Simulation summary

Calculations on a gain peak (mostly the bend of OH bonded to Si and Zr) in the infrared difference spectrum (after less before, reacting groups only, field normal to the surface, 20 cm-1 line width) of the step O-SiMe3* + ZrCl4 → O-ZrCl3* + SiMe3Cl (earlier: SiMe3(NMe2) binds at O-H and loses NMe2 as HNMe2) on SiO<sub>2</sub>(101) (α-cristobalite, 4.9 single silanols/nm²) (computational cell 1.6 nm² in area) with r2SCAN+rVV10 (remark: such values missed their lab check in r2SCAN+rVV10; the product may have lower forms) yield a harmonic frequency ω of 1117 1/cm.